Computed values

According to DFT-PBEsol, C₂TaTi in No. 123 has a θ_D^el of 720.4 K.

According to DFT-r2SCAN, AsGaInN in No. 24 has a θ_D^el of 344.9 K.

According to DFT-PBE, WNb3 in P4/mmm has a θ_D^el of 243.0 K.

According to PET-OMat-S (machine-learned potential), In₃PSb₂ in No. 44 has a θ_D^el of 213.5 K.

According to PET-OMat-S (machine-learned potential), FeGa₂Se₄ in No. 121 has a θ_D^el of 232.8 K.

At the DFT-PBEsol level, ordered GaP₀.₄As₀.₄Sb₀.₂ in No. 44 (cell parameters taken from Al₅P₂As₂Sb) shows a θ_D^el of 340.6 K.

At the DFT-PBEsol level, ordered Cd₀.₂₅Hg₀.₂₅Zn₀.₅S in No. 156 shows a θ_D^el of 245.4 K.

At the PET-OMat-S (machine-learned potential) level, CoCu₂SnTe₄ in No. 5 shows a θ_D^el of 179.3 K.

In experiments on Co (Fm-3m), the Debye temperature is 410 K (cubic). At the DFT-PBEsol level, fcc Co shows a θ_D^el of 533.5 K.

According to DFT-PBE, HgMg₅Se₂Te₄ in No. 156 has a θ_D^el of 184.0 K.

According to DFT-r2SCAN, ordered Zr₀.₅Ti₀.₅N in No. 123 has a θ_D^el of 771.9 K.

According to PET-OMat-S (machine-learned potential), CSi₃ in No. 63 has a θ_D^el of 727.0 K.